{"compound": "tetragonal Sr2Sb2Te (1 0 0)", "space_group": "#139", "system": "8.6 Å film", "method": "SevenNet-0 (machine-learned potential)", "specific surface energy [J/m^2]": 0.29}
{"compound": "orthorhombic Nb5Ru6Pd (0 0 1)", "space_group": "#71", "system": "12.7 Å film", "method": "LDA", "remark": "doubtful: it includes the strain energy of another functional's geometry", "specific surface energy [J/m^2]": 2.99}
{"compound": "monoclinic MgSbSe2Br (0 1 0)", "space_group": "#12", "system": "7.9 Å film", "method": "GGA-PBEsol", "specific surface energy [J/m^2]": 0.37}
{"compound": "monoclinic CuBi3O6 (1 1 0)", "space_group": "#10", "system": "9.5 Å film", "method": "HSE", "specific surface energy [J/m^2]": 0.39}
{"compound": "orthorhombic In2STe2 (1 0 0)", "space_group": "#44", "system": "4.4 Å film", "method": "r²SCAN", "specific surface energy [J/m^2]": 0.28}
{"compound": "tetragonal Na4OI2 (1 0 0)", "space_group": "#139", "system": "11.6 Å film", "method": "r2SCAN+D4", "specific surface energy [J/m^2]": 0.35}
{"compound": "B2 thorium monoantimonide (1 1 0)", "system": "10.8 Å film", "method": "HSE", "remark": "doubtful: it includes the strain energy of another functional's geometry", "specific surface energy [J/m^2]": 0.77}
{"compound": "rhombohedral PtCu6 (10-11)", "space_group": "#166", "system": "10.4 Å film", "method": "HSE", "remark": "doubtful: it includes the strain energy of another functional's geometry", "specific surface energy [J/m^2]": 1.48}
{"compound": "Ni2HfGe2", "space_group": "P4/nmm", "system": "(100) surface, 3.8 Å film", "method": "r2SCAN+rVV10", "specific surface energy [J/m^2]": 1.66}
{"compound": "monoclinic Cs2SrZn2Se4 (1 1 0)", "space_group": "#12", "system": "12.2 Å film", "method": "GGA-PBEsol", "specific surface energy [J/m^2]": 0.35}
{"compound": "orthorhombic TaRhP (0 0 1)", "space_group": "#62", "system": "3.6 Å film", "method": "HSE", "remark": "doubtful: it includes the strain energy of another functional's geometry", "specific surface energy [J/m^2]": 2.35}
{"compound": "monoclinic Ca8PtIn2 (0 0 1)", "space_group": "#12", "system": "13.5 Å film", "method": "SevenNet-0 (machine-learned potential)", "specific surface energy [J/m^2]": 0.41}
{"compound": "rhombohedral ordered InP0.75Sb0.25 (11-20)", "space_group": "#160", "system": "6.4 Å film", "method": "PET-OMat-S (machine-learned potential)", "specific surface energy [J/m^2]": 0.48}
{"compound": "monoclinic Ni3Cu7 (1 0 0)", "space_group": "#12", "system": "12.4 Å film", "method": "LDA", "remark": "doubtful: it includes the strain energy of another functional's geometry", "specific surface energy [J/m^2]": 2.88}
{"compound": "tetragonal Zr8Au (0 0 1)", "space_group": "#139", "system": "6.3 Å film", "method": "GGA-PBEsol", "specific surface energy [J/m^2]": 1.67}
{"compound": "VCr", "space_group": "Imma", "system": "(010) surface, 8.1 Å film", "method": "MACE-MPA-0 (machine-learned potential)", "specific surface energy [J/m^2]": 2.72}